First-principles data

DFT (r2SCAN) run on HgPb3Te4 (space group Pm-3m) (remark: doubtful) finished: N(E) within ~0.4 eV of E_F = 0.395 states/eV per atom
BLYP run on Ta4Mo3 (space group R3m), W substituting for Mo (next to 1 Mo and 7 Ta), 1 in 12 finished: N(E) within ~0.4 eV of E_F = 0.801 states/eV per atom
DFT (PBEsol) run on Li2CaY3S6 (space group C2/m) finished: N(E) within ~0.4 eV of E_F = 0.216 states/eV per atom, Voigt–Reuss–Hill shear modulus = 40.21 GPa, Hill-averaged Young's modulus = 99.07 GPa, Γ-point frequency of the computational cell's topmost phonon branch = 301.5 cm-1, mixing enthalpy with respect to R-3m CaYS2 and R-3m LiYS2 = -4.088 meV per atom, ν_H = 0.232
rev-vdW-DF2 run on V3C (space group Pnma) finished: N(E) within ~0.4 eV of E_F = 0.828 states/eV per atom
DFT (r2SCAN) run on Ca2AgZn3Sn4 (space group C222), Ga_Sn (site 2 of 3), on 1 of 12 sublattice sites finished: N(E) within ~0.4 eV of E_F = 0.252 states/eV per atom
DFT (PBEsol) run on MnGaGe (space group P4/nmm), Na_Ge, on 1 of 8 sublattice sites finished: N(E) within ~0.4 eV of E_F = 0.549 states/eV per atom, spin polarisation in the vicinity of the Fermi level = -33.15 %, total spin magnetic moment of the cell = 14.59 Bohr magnetons, maximum atom-resolved spin moment = 2.094 Bohr magnetons
DFT (PBEsol) run on BaCa (space group R-3m), neutral Ba-on-Ca antisite, 32-atom cell finished: N(E) within ~0.4 eV of E_F = 1.475 states/eV per atom
DFT-LDA run on Cd2SeTe (space group P4/nmm), Ga substituting for Cd (next to 1 Se and 5 Te), 25% Ga finished: N(E) within ~0.4 eV of E_F = 0.213 states/eV per atom